DFT results

## Mg4Pt5Sn6 [R3m]
r2SCAN meta-GGA results
ρ × λ (worst axis): 18.2 ×10⁻¹⁶ Ω m²

## Y8GeSe3S3 [R-3m]
r2SCAN meta-GGA results
ρ × λ (worst axis): 48.8 ×10⁻¹⁶ Ω m²

## Nb3NiC [Cmcm]
r2SCAN meta-GGA results
ρ × λ (worst axis): 24.2 ×10⁻¹⁶ Ω m²

## Ca3IrGa3 [C2/m]
r2SCAN meta-GGA results
ρ × λ (worst axis): 47.1 ×10⁻¹⁶ Ω m²